Crystal, Symmetry, Functional, Result, observed
LiBaPbSn, "Cmcm, no. 63", PBEsol, ρ(300 K) 40.9 μΩ cm, -
2H-MoSe₂, -, r²SCAN+D4, "m*_DOS,e 2.85 m_e; closest approach in energy of the next band to the lowest conduction band in the vicinity of the CBM 0.00 eV; m*e along the lightest axis 0.58 m_e; largest principal value of the conduction-band effective mass tensor 6.72 m_e; CB to CB+1 separation ΔE at the CBM k-point 0.03 eV; m*_DOS,h 0.92 m_e", MoSe2 (P63/mmc): electron mass 0.8 m_e (monolayer)
Ca₂Pd₃Au, "R3̄m, no. 166", r2SCAN, net magnetic moment μ 0.00 μ_B/atom, -
LaMgSi₂, "I4₁/amd, no. 141", r2SCAN, formation energy -0.59 eV atom⁻¹, -